First-principles data

- pristine Cu(111) compared to a-SiO2 with a surface OH density of 4.1 per nm², initial uptake of (cyclopentadienyl)tris(dimethylamido)hafnium after the inhibitor 1-octanethiol (100 Pa; a layer with a one-molecule gap in each cell wherever it stays), p_precursor = 10 Pa: transition-state theory on rev-vdW-DF2//r2SCAN+rVV10 (no better than guessing on published processes) (remark: this method missed its lab check on sticking probabilities; first steps on ideal surfaces, not a film's selectivity; one patch of a glass that a learned potential made; the slab has a lower form; this approach missed its lab check on selectivity; uptake on Cu(111) is rough) lg of the substrate-to-substrate uptake rate ratio, Cu(111) divided by SiO2, T = 150 °C -70.4, lg of the substrate-to-substrate uptake rate ratio, Cu(111) divided by SiO2, T = 250 °C -58.2